Computed values

crystal; symmetry; case; method; remark; result
WSi2; I4/mmm; helium interstitial, ground-state configuration, He in 4-fold Si coordination, gaseous He as reservoir; r²SCAN+rVV10 on rescaled r²SCAN geometries; not checked against measurements; "dissolution energy neglecting zero-point vibrations 5.83 eV; solution energy including r2SCAN zero-point energy 5.98 eV"
zinc interstitial in amorphous La2O3; -; charge state +2, EF at midgap, averaged over the lowest-energy site of each cell; DD-PBE0 on r²SCAN geometries; "not checked against measurements; a learned potential made the glass; the glass settled further in some cells"; solution energy (atomic Zn reference) -1.95 eV
Ni2Si; Pnma; V_Si–Cl complex, Cl neighboring 9 Ni, incl. Si vacancy formation, μ_Cl from Cl2(g), μ_Si from pure Si; r²SCAN+rVV10 on rescaled r²SCAN geometries; not checked against measurements; "dissolution energy neglecting zero-point vibrations 3.64 eV; solution energy including r2SCAN zero-point energy 3.66 eV"
ScAl; Pm-3m; palladium-on-scandium substitution, Δμi ≤ 0 and vacancy E_f ≥ 0 as the only bounds on the rich limits, no limits from other compounds; DFT-r2SCAN; "not checked against measurements; may not be converged with the cell's size"; "heat of solution of bulk palladium at the Sc-rich limit -0.46 eV; heat of solution of bulk palladium at the Al-rich limit -1.45 eV"